Simulation summary

crystal & system & theory & remark & surface-normal component of the infrared intensity per cell [km/mol] \\
\hline
α-cristobalite SiO$_2$(101) surface with 4.9 single silanol groups per nm² & band of the torsion of OH bonded to Si (2 modes per cell) at the reacting site after the step O-H* + Hf(OMe)4 → O-Hf(OMe)3* + MeOH, slab model with a cell area of 1.6 nm² & rev-vdW-DF2 & not checked against measurements; the product may have lower forms & 11 \\